Simulation summary

We ran LDA on polar orthorhombic (Pca21) Hf0.5Zr0.5O2 with Al on 6.25% of the cation sites and F on 3.12% of the anion sites (cell and ions relaxed to zero stress, single Hf15Zr15Al2O62F2 SQS cell, single-domain state, 1 along the long axis, 3 along P measured from the fluorite phase) (remark: not checked against measurements) and found that its piezoelectric charge coefficient (d33) is -2.5 pm/V, its piezoelectric charge coefficient (d31) is -2.7 pm/V, its piezoelectric charge coefficient (d32) is -2.3 pm/V, its piezoelectric charge coefficient (d15) is -3.3 pm/V, its piezoelectric charge coefficient (d24) is 7.9 pm/V and its d33,f (clamped film, along c) is -4.07 pm/V.
When wurtzite GaN with Be on 8.33% of the cation sites and Hf on 8.33% of the cation sites (stress-free, one quasi-random Ga40Be4Hf4N48 cell, single domain) is calculated with HSE06 (remark: the same calculation in r2SCAN+rVV10 missed its lab check), the piezoelectric charge coefficient (d33) is 3.9 pm/V, the piezoelectric charge coefficient (d31) is -1.8 pm/V, the piezoelectric charge coefficient (d15) is -2.7 pm/V and the d33,f (clamped film, along c) is 2.81 pm/V.
We ran r²SCAN on polar orthorhombic (Pca21) Hf0.75Zr0.25O2 with Ti on 3.12% of the cation sites (stress-free, one quasi-random Hf23Zr8TiO64 cell, single domain, axis 1 the long one and 3 along the polarization as counted from fluorite) (remark: not checked against measurements) and found that its piezoelectric charge coefficient (d33) is -1.9 pm/V, its piezoelectric charge coefficient (d31) is -5.6 pm/V, its piezoelectric charge coefficient (d32) is -2.2 pm/V, its piezoelectric charge coefficient (d15) is -5.0 pm/V, its piezoelectric charge coefficient (d24) is 6.9 pm/V and its d33,f (clamped film, along c) is -3.87 pm/V.
When wurtzite ZnS with Mg on 33.3% of the cation sites (stress-free, one quasi-random Zn32Mg16S48 cell, single domain) is calculated with r2SCAN+rVV10 (remark: not checked against measurements), the piezoelectric charge coefficient (d33) is 4.8 pm/V, the piezoelectric charge coefficient (d31) is -2.6 pm/V, the piezoelectric charge coefficient (d15) is -6.9 pm/V and the d33,f (clamped film, along c) is 2.91 pm/V.
We ran r2SCAN+rVV10 on wurtzite GaN with Sr on 4.17% of the cation sites and Ge on 4.17% of the cation sites (stress-free, one quasi-random Ga44Sr2Ge2N48 cell, single domain) (remark: this method missed its lab check) and found that its piezoelectric charge coefficient (d33) is 2.9 pm/V, its piezoelectric charge coefficient (d31) is -1.5 pm/V, its piezoelectric charge coefficient (d15) is -3.8 pm/V and its d33,f (clamped film, along c) is 2.10 pm/V.